Compound; Symmetry; System; Functional; Remark; Result
fragmentation of an isolated InF(OH)2 molecule into InF(OH)⁻ and OH upon electron attachment; -; -; r2SCAN-D4//ωB97X-D3(BJ); not checked against measurements; thermochemical reaction threshold ΔE(0 K) 0.63 eV
Al(CH3) adsorbed on Ir(111); -; lateral cell area: 1.03 nm²; rev-vdW-DF2; not checked against measurements; "E_f per adsorbate at 1.0 nm⁻² (average, referenced to Al(s), CH4(g) and H2(g)) -1.63 eV; E_f per adsorbate at 2.9 nm⁻² (average, referenced to Al(s), CH4(g) and H2(g)) -1.66 eV; E_f per adsorbate at 3.9 nm⁻² (average, referenced to Al(s), CH4(g) and H2(g)) -1.67 eV; E_f per adsorbate at 5.8 nm⁻² (average, referenced to Al(s), CH4(g) and H2(g)) -1.65 eV; E_f per adsorbate at 6.8 nm⁻² (average, referenced to Al(s), CH4(g) and H2(g)) -1.64 eV; E_f per adsorbate at 8.7 nm⁻² (average, referenced to Al(s), CH4(g) and H2(g)) -1.46 eV"
V_Ga + 2H complex near the amorphous HfO2/amorphous InGa3Zn2O8 interface; -; 3.0 Å deep in a-InGa3Zn2O8, measured from interface 1; HISS; "one site in one model; a metastable level in HSE06; the glass itself may hold the carrier; the passivant doesn't stay bonded at the defect; includes a wider rearrangement of the stack; an unsure charge correction; the same calculation in HSE06 missed its lab check"; +1/0 CTL referenced to the VBM of amorphous InGa3Zn2O8 3.04 eV
vacancy-compensated Ca-doped ZrO2 in the antipolar Pbca structure, 3.12% Ca on cation sites, 1.56% V_O on O sites; -; on a (111) polar-phase template at -2% epitaxial strain, in its own energetically favored orientation, one Zr31CaO63 quasirandom configuration; HSE06 on r2SCAN+rVV10 geometries; not checked against measurements; energy referenced to the polar Pca21 film -13.2 meV per formula unit
(0001) face of alpha-quartz SiO2 bearing 9.7 geminal silanols per square nanometer; -; etch step (*O)2SiF2 + Cl2(g) → (*O)SiClF2 + *OCl (Cl2 breaking the Si-O back bond), 1.44 nm² slab model; r2SCAN+rVV10; a ligand bridges two atoms, which the equation doesn't show; "interatomic distance between the newly bonded Si and Cl atoms in the product 2.11 angstrom; interatomic distance between the newly bonded O and Cl atoms in the product 1.68 angstrom"
cubic carbon; Fd-3m; carbon-hydrogen pair (C_i–H_i), charge +1, Cs symmetry, atom: the defect's H, with 1 C as neighbours; r2SCAN meta-GGA; -; "Einstein wavenumber ν̃_E in the stiffest direction with the remaining atoms held fixed 3685 1/cm; middle principal Einstein frequency of the atom with the rest of the lattice held fixed 1806 1/cm; Einstein wavenumber along the softest principal axis (all other atoms fixed) 1686 1/cm"
a-In–Ga–Zn–O with cation ratio In:Ga:Zn = 1:3:2; -; "O atom (bonded to 1 In and 2 Ga; 2.41 Å from the defect) at an O vacancy holding one H (charge +1; as H on metal; the missing O was bonded to 1 In, 1 Ga and 1 Zn; nearest metals Zn at 1.7 Å, Ga at 2.0 Å, In at 2.6 Å, Ga at 3.1 Å and Ga at 3.2 Å)"; HSE06 on r2SCAN geometries; "such values missed their lab check; a learned potential made the glass"; ¹⁷O NMR quadrupolar coupling parameter C_Q 5.39 MHz
cubic ruthenium monosilicide; Pm-3m; free-standing (100) slab, 1.9 nm thick,, conduction along [010] at 300 K, 13 layers of atoms, each face ending in silicon; PBEsol + non-self-consistent spin-orbit coupling on rescaled r2SCAN geometries; not checked against measurements; "ballistic conductance per unit width 16.0 G₀/nm; Sharvin conductance per unit area 0.655 ×10¹⁵ S/m²; ballistic conductance per unit area relative to bulk 1.49; σ/σ_bulk (same constant τ) 0.788"
two-atom system of uncharged F and Ca in free space; -; lowest state found, E_int/Vnn, with Vnn the nuclear repulsion energy; scalar-relativistic r2SCAN; not checked against measurements; "screening function χ at an internuclear separation of 0.9 Å 0.0171; screening function χ at an internuclear separation of 1 Å 0.0117; screening function χ at an internuclear separation of 1.1 Å 0.00771; screening function χ at an internuclear separation of 1.2 Å 0.00459; screening function χ at an internuclear separation of 1.3 Å 0.00203; screening function χ at an internuclear separation of 1.4 Å -8.55e-06"
tetragonal niobium trialuminide; I4/mmm; fluorine interstitial, lowest-energy site, F coordinated by 2 Al and 1 Nb; r2SCAN meta-GGA; -; "Bader charge on F -1.04 e; V_Bader(F) 9.5 Å³"
the gas-phase reaction SiCl3(OH) → SiCl2(OH) + Cl; -; -; ωB97M-V//PBE0-D3(BJ); -; "bond dissociation energy at 298 K (as an enthalpy) 474.7 kJ/mol; reaction Gibbs energy, ΔrG, at T = 298 K and p = 1 bar 431 kJ/mol; reaction Gibbs energy, ΔrG, at T = 500 K and p = 1 bar 401 kJ/mol; reaction Gibbs energy, ΔrG, at T = 700 K and p = 1 bar 371 kJ/mol"
bond scission of adsorbed CHCHCHC that gives CHCHC* and CH* on the Si-terminated (110) surface of Mo3Si; -; -; r2SCAN+rVV10//rev-vdW-DF2; the same calculation in rev-vdW-DF2 missed its lab check; ETS − EIS, with the adsorbed reactant as initial state 1.43 eV